Simulation summary

Ga3NiZr4 (Pmm2) by r2SCAN meta-GGA => absorption cross section per unit volume of a small sphere in water from 400 to 700 nm 18 μm²/μm³, absorption cross section per unit volume of a small sphere in water from 700 to 1350 nm 6.7 μm²/μm³
B2Co2Sr (I4/mmm) by r2SCAN meta-GGA => compression modulus 110 GPa
As4SnTe7 (P-3m1), 119Sn Mössbauer resonance by r²SCAN+rVV10 => Sn isomer shift relative to CaSnO3 or SnO2 3.32 mm/s, tin quadrupole splitting Δ -0.03 mm/s, electric field gradient (EFG) Vzz at tin nuclei 0.30 ×10²¹ V/m², EFG asymmetry parameter η at the Sn site 0.00
Hf2NiPd3Al2 (P3m1) by r2SCAN meta-GGA => Hf 5d PDOS at EF (states/eV/Hf atom) 0.85, Ni 3d PDOS at EF (states/eV/Ni atom) 0.31, Pd 4d PDOS at EF (states/eV/Pd atom) 0.15, Al 3p PDOS at EF (states/eV/Al atom) 0.70